Computed values

r²SCAN predicts that Au2HgSiSTe2Se (Cm, monoclinic) (remark: doubtful: the cell and its end members may not have kept one structure) has a formation energy referenced to the Cm phases of Au2HgSiSSe3 and Au2HgSiSTe3 of 4.122 meV per atom.